Task: estimate the rev-vdW-DF2 result for SiCl2OH/MoSi2(10-11) (hexagonal phase, Si termination).
Answer: net Bader charge on the adsorbate -0.58 e, work function change on adsorption (one adsorbate per 1.07 nm²) -0.01 eV and highest harmonic wavenumber of the adsorbate 3533 cm-1

Q: What does transition-state theory on HSE06-D3(BJ)//r2SCAN+rVV10 give for the reaction SiH4(g) → SiH3* + H* (dissociative adsorption) at the two atoms of the upper terrace's last dimer (bare Si and bare Si) on stepped Si(001)-(2×1) with rebonded SB steps, H-terminated except at the reaction site (4.73 nm² supercell) (remark: r2SCAN+rVV10 missed its lab check on barriers)?
A: The log10 of the rate constant of crossing the barrier in s⁻¹ (from the adsorbed state, 800 °C) is 9.8.

Q: What does DD-RSH-CAM give for a S dopant on a C site (SC) in B4C (boron carbide) [Cm, No. 8] (Wyckoff 2a site, 6-fold coordinated by B, mean neighbour distance 1.74 Å)?
A: The distance from the S atom to its nearest neighbour, B (charge -2) is 1.78 Å and the displacement of the S atom from the lattice site (charge -2) is 0.85 Å.

Task: estimate the transition-state theory on optB88-vdW//r2SCAN+rVV10 result for the reaction O-H* + Hf(MeCp)2Me2 → O-Hf(MeCp)Me2* + MeCpH (Hf(MeCp)2Me2 = dimethylbis(methylcyclopentadienyl)hafnium) on amorphous Al2O3 with 7.2 OH/nm² (2.22 nm² surface unit cell, gas-phase pressure of 10 Pa) (remark: r2SCAN+rVV10 missed its lab check on sticking probabilities; includes a surface proton's move; one patch of a glass that a learned potential made; the slab has a lower form; with estimated vibrations).
Answer: log10 of the net rate per site in s⁻¹, ignoring competing reactions (150 °C) 1.5, log10 of the net rate per site in s⁻¹, ignoring competing reactions (250 °C) 0.7, log10 of the net rate per site in s⁻¹, ignoring competing reactions (350 °C) 0.1 and log10 of the net rate per site in s⁻¹, ignoring competing reactions (450 °C) -0.3

Task: estimate the scalar-relativistic CCSD(T) result for an isolated pair of neutral Al and Mn atoms (lowest electronic state found, classical scattering by the repulsive part of the potential, by centre-of-mass energy) (remark: not checked against measurements; less sure, as one determinant describes the pair poorly).
Answer: momentum-transfer cross section (at 100 eV) 2.98 Å², momentum-transfer cross section (at 300 eV) 1.73 Å², momentum-transfer cross section (at 1000 eV) 0.790 Å² and momentum-transfer cross section (at 3000 eV) 0.359 Å²

Q: What does r2SCAN give for an O atom (bonded to 2 In and 1 Zn; 3.43 Å from the defect) at interstitial H (charge -1; as a hydroxyl; nearest metals In at 2.6 Å, In at 2.6 Å, Zn at 2.7 Å, Zn at 2.8 Å and Zn at 3.0 Å) in non-crystalline In–Ga–Zn oxide with [In]:[Ga]:[Zn] = 2:1:2 (remark: not checked against measurements; a learned potential made the glass; it may ionize in a larger cell; metals trap two of the electrons, and in HSE06 such forms are almost never as stable as charge +1; includes a lasting rearrangement of the glass; without the cell's charged background, about 0.2 eV higher per unit of positive charge; with the core hole its sign may differ)?
A: The initial-state O 1s binding-energy shift (relative to its element's mean in the defect-free film) is -0.27 eV and the initial-state O 1s binding-energy shift (relative to the same atom without the defect) is 0.11 eV.

Q: What does scalar-relativistic PBE0 give for an isolated pair of neutral Mg and W atoms (lowest electronic state found, head-on collision, by centre-of-mass energy) (remark: not checked against measurements)?
A: The distance of closest approach (at 300 eV) is 0.764 Å, the distance of closest approach (at 1000 eV) is 0.540 Å and the distance of closest approach (at 3000 eV) is 0.3732 Å.

Q: What does HSE06 give for tetragonal P42/nmc HfO2 with Sn substituting 6.25% of the cations (fully relaxed Hf30Sn2O64 supercell, one special quasi-random structure) (remark: the same calculation in r2SCAN+rVV10 missed its lab check; the tetragonal cell is distorted, and is tetragonal only on average; linear only in small fields; functionals disagree widely)?
A: The mean static permittivity (at fixed strain) is 29.9, the lowest principal static permittivity (at fixed strain) is 17.9, the middle principal static permittivity (at fixed strain) is 32.9 and the highest principal static permittivity (at fixed strain) is 39.0.

Q: What does harmonic transition-state theory on rev-vdW-DF2 give for the decomposition of surface-bound SiIOCH3 to surface-bound CH3O and SiI on silicon-terminated TaSi2(10-12) (remark: this method missed its lab check on barriers)?
A: The log10 of the backward rate constant in s⁻¹ (300 °C, per site at unit coverages) is 8.0.

Q: What does ωB97M-V//ωB97X-D3(BJ) give for the gas-phase dissociation Ru(allyl)Br(CO)3⁻ (rearranged) → RuBr(CO)3 + allyl⁻ (remark: not checked against measurements)?
A: The dissociation energy at 0 K is 3.12 eV.

Task: estimate the LDA result for antipolar o-ZrO2 (Pbca) doped with 3.12 cat.% Ga and with F on 1.56% of the anion sites (fully relaxed Zr31GaO63F supercell, one special quasi-random structure) (remark: not checked against measurements).
Answer: shortest edge of the pseudocubic cell 4.981 Å, middle edge of the pseudocubic cell 5.026 Å and longest edge of the pseudocubic cell 5.206 Å

Task: estimate the harmonic transition-state theory on rev-vdW-DF2 result for the reaction Cu(cyclo[CH2CH2CHCHCH2CHCHCH])* → Cu* + cyclo[CH2CH2CHCHCH2CHCHCH]* on Al-terminated θ-CuAl2(001) (remark: this method missed its lab check on barriers; the saddle has no imaginary mode on a rigid slab; the surface itself rearranges).
Answer: log10 of the forward rate constant in s⁻¹ (200 °C) 7.4, log10 of the forward rate constant in s⁻¹ (300 °C) 8.4 and log10 of the forward rate constant in s⁻¹ (400 °C) 9.0

Task: estimate the RPBE//rev-vdW-DF2 result for AlH(CH3)Cl* → Al(CH3)Cl* + H* on Al/Sc-terminated Al3Sc(111) (remark: this method puts whole depositions too far uphill).
Answer: reaction energy (each species adsorbed separately) -0.40 eV

Task: estimate the optB88-vdW//r2SCAN+rVV10 result for the reaction Mo(PhEt)2 → C16H19Mo* + H* (by C-H scission, on the surface's metal atoms; Mo(PhEt)2 = bis(ethylbenzene)molybdenum) at a full inhibitor layer of butylphosphonic acid (bound by BuPO3H2 → PC4H10O3* + ½ H2; 5.6 per nm²), less one molecule per cell, on pristine (100) surface of TiN (surface cell area 1.78 nm²) (remark: not checked against measurements; from a constrained structure, not a true saddle; its electronic state is in doubt).
Answer: activation barrier (from the adsorbed state) 3.34 eV

Task: estimate the rev-vdW-DF2//r2SCAN+rVV10 result for the ligand transfer F* + AlCl(CH3)2 → CH3* + AlFCl(CH3), which hands CH3 to a top Y atom (originally bonded to 8 F) on (010)-oriented YF3 surface (1.66 nm² supercell) (remark: r2SCAN+rVV10 missed its lab check on barriers; a higher saddle may lie on the way; a lower path may exist).
Answer: activation barrier (from the adsorbed state) 1.47 eV, transition-state energy (relative to the separated reactants) 0.18 eV, reverse barrier (from the adsorbed products) 1.07 eV and overall barrier (largest rise from any state to a later one, desorption included) 2.22 eV

Task: estimate the rev-vdW-DF2 result for the dissociation of SiH3OC(CH3)(CHC(CH3)(O))* into acac* and SiH3* on Si-terminated NiSi2(111) (acac: acetylacetonate) (remark: this method missed its lab check; a lower, chelated state may have been missed).
Answer: activation barrier from the adsorbed reactant 0.90 eV

Task: estimate the r2SCAN result for a Ga atom (bonded to 4 O; 3.84 Å from the defect) at an O vacancy holding one H (charge -1; as H on metal; the missing O was bonded to 3 Ga; nearest metals Ga at 1.1 Å, Ga at 1.6 Å, Ga at 2.5 Å, Ga at 3.1 Å and Ga at 3.4 Å) in Ga2O3 in the amorphous phase (remark: such values missed their lab check; a learned potential made the glass; metals trap two of the electrons, and in HSE06 such forms are almost never as stable as charge +1).
Answer: quadrupole coupling C_Q of ⁷¹Ga -11.7 MHz and field-gradient asymmetry η 0.85

Q: What does RPBE//rev-vdW-DF2 give for the reaction AlH3* → AlH2* + H* on Al-terminated Al3Ta(110) (remark: this method puts whole depositions too far uphill)?
A: The reaction energy (each species adsorbed separately) is 0.68 eV.

Q: What does ωB97M-V/C-PCM//B3LYP-D4 give for Ge cluster model Ge(GeH3)2F-GeH3 undergoing Ge-Ge oxidation by peroxyacetic acid in water (3 additional explicit water molecules, 1 M etchant, single-step oxidation) (remark: this method missed its lab check; probably too high, as this functional overestimates saddles with a long O-O bond)?
A: The Gibbs energy of the transition state relative to the separated reactants (3 Ge-O bonds form, Ge-Ge breaks, O-O breaks and H transfer, 25 °C) is 143.7 kJ/mol.

Task: estimate the r2SCAN + a Boltzmann size-effect model result for LuNi2Si2 [I4/mmm, No. 139] (monocrystalline with (101) top facet, current flow along [010], zero surface specularity) (remark: not checked against measurements; its bulk resistivity comes from a calculation that missed its lab check).
Answer: thin-film resistivity at 295 K (5 nm thick) 34.4 μΩ cm, thin-film resistivity at 295 K (10 nm thick) 27.3 μΩ cm and thin-film resistivity at 295 K (20 nm thick) 23.7 μΩ cm

Q: What does r2SCAN with HSE06 band edges give for Zn on Si's site in 4H-SiC [P63mc] (on the 2b site with 4 C neighbours at a mean 1.89 Å) (remark: a further charge may be stable)?
A: The highest stable charge is 0.00 e and the lowest stable charge is -2 e.

Task: estimate the RPBE//rev-vdW-DF2 result for Al(CH3)3I(ads) → Al(CH3)3(ads) + I(ads) on the Cu(111) surface (remark: an adsorbate has partly split; only an estimate, as no saddle converged).
Answer: activation barrier from the adsorbed reactant 0.05 eV

Task: estimate the r2SCAN result for an O atom (bonded to 2 Hf at 1.99 to 2.01 Å and 1 Ti at 2.36 Å; 2.0 Å from the defect's centre; 2.3 Å into the monoclinic HfO2(010) from the electrode's outer plane) at an O vacancy (4.2 Å into the monoclinic HfO2(010) from the electrode's outer plane) in a stack of TiN(001)/m-HfO2(010)/TiN(001) stack (remark: one small model of the interface; the stack has a lower, rebuilt form; atoms move off their sites).
Answer: Bader charge of O (ground state) -1.32 e and gain of electrons on the atom with a core hole (in the bands within about 1 eV of the Fermi level) 0.00

Task: estimate the PBE0-D3(BJ)//ωB97X-D3(BJ) result for the gas-phase dissociation FeF2(CO)3 → FeF(CO)3 + F (remark: not checked against measurements; a ground state's spin is unsure).
Answer: bond dissociation energy at 0 K 3.73 eV

Task: estimate the HSE06 (partly with r2SCAN force constants) + T-matrix and Boltzmann transport result for the B interstitial (B_i) in AlN (aluminum nitride) (charge state +1, free-carrier scattering neglected, defect concentration 1 × 10²⁰ cm⁻³) (remark: the same calculation in r2SCAN missed its lab check on dopants that give free carriers; the defect's scattering is probably a little low).
Answer: mean phonon-defect scattering rate from the force-constant change alone (2 THz) 0.54 ns⁻¹, mean phonon-defect scattering rate from the force-constant change alone (3 THz) 3.4 ns⁻¹, mean phonon-defect scattering rate from the force-constant change alone (4 THz) 16 ns⁻¹, mean phonon-defect scattering rate from the force-constant change alone (6 THz) 210 ns⁻¹, mean phonon-defect scattering rate from the force-constant change alone (8 THz) 120 ns⁻¹ and mean phonon-defect scattering rate from the force-constant change alone (12 THz) 93 ns⁻¹

Task: estimate the HSE06 result for amorphous InGaZnO4 (quenching rate = 3 K/ps) with one O atom replaced by F (where the removed O had bonds to Zn (1.96 Å), Ga (2.02 Å) and In (2.19 and 2.26 Å)) (remark: a learned potential made the glass; not checked against measurements; one site in one model; in a larger cell the conduction band may take its electrons).
Answer: transition level below conduction band (+1/-1) -0.58 eV

Q: What does r2SCAN ΔSCF on r2SCAN+rVV10 geometries give for a C atom (in C6H19N3Sb; bonded to 3 H and N; C-N 1.48 Å; one of 2 alike) of reacted Sb(NMe2)3 (turned into C6H19N3Sb (with H from the slab, on O)) on silanol-terminated SiO2 (α-cristobalite, (101) face) with 4.9 single ≡Si–OH sites per nm² (adsorption density 0.61 nm⁻²) (remark: not checked against measurements; other products may be lower)?
A: The initial-state part of the C 1s shift (relative to C bonded to 3 H and N in gaseous Sb(NMe2)3) is 1.32 eV.

Task: estimate the transition-state theory with Eckart tunneling on PBE0-D3(BJ)//ωB97X-D3(BJ) (ωB97X-V for some structures) result for the vapor-phase ligand metathesis of WCl6 with Zn(C2H5)2 giving W(C2H5)Cl5 and Zn(C2H5)Cl (remark: not checked against measurements).
Answer: log10 of the rate constant in cm³ molecule⁻¹ s⁻¹ (100 °C, high-pressure limit) -23.0, log10 of the rate constant in cm³ molecule⁻¹ s⁻¹ (200 °C, high-pressure limit) -21.3, log10 of the rate constant in cm³ molecule⁻¹ s⁻¹ (300 °C, high-pressure limit) -20.1 and log10 of the rate constant in cm³ molecule⁻¹ s⁻¹ (400 °C, high-pressure limit) -19.3

Task: estimate the r2SCAN result for P21/c ZrO2 with 18.8% of the cations replaced by Er, charge-balanced by O vacancies at 4.69% site concentration (fully relaxed Zr26Er6O61 supercell, one special quasi-random structure) (remark: not checked against measurements; the polar phase is strongly distorted; a more distorted form of the stress-free polar phase is lower).
Answer: energy relative to the polar Pca21 phase -25.6 meV per formula unit

Q: What does r2SCAN give for chlorine at the coincidence interface of iridium (111) with silicon-terminated 3C-SiC(111) (Γ = 1/0.77 atoms/nm², 4:3 interface supercell, twisted by 30°, SiC lattice strained 1.9% and 1.9%) (remark: not checked against measurements; an idealized interface, with no sites tried inside the SiC; the conductor would break within itself first; includes a transfer of charge that parted faces wouldn't have)?
A: The free-surface segregation energy from a substitutional site in bulk Ir (negative if bound) (solute on the SiC fracture surface) is -7.83 eV.

Task: estimate the PBEsol + Landauer transport result for the Σ17 (410)[001] symmetric tilt grain boundary in fcc Au (remark: the same calculation in r2SCAN missed its lab check).
Answer: specific resistance 0.213 fΩ m², mean electron reflection probability 15.8 % and Landauer conductance per area 0.7430 ×10¹⁵ S/m²

Task: estimate the PBE0-D3(BJ)/SMD//B3LYP-D4 result for acid hydrolysis of the Si–O bond in the SiO2 cluster model Si(OH)2F-OSiH3 by aqueous H3O⁺ (4 additional explicit water molecules, 1 M etchant, associative mechanism) (remark: this method missed its lab check; the change with temperature is unreliable; probably too high, as the hydronium must stay beside the bond).
Answer: log10 of the Eyring rate per bond in s⁻¹ (80 °C, 1 mol/L of etchant) 0.8 and log10 of the Eyring rate per bond in s⁻¹ (160 °C, 1 mol/L of etchant) 0.9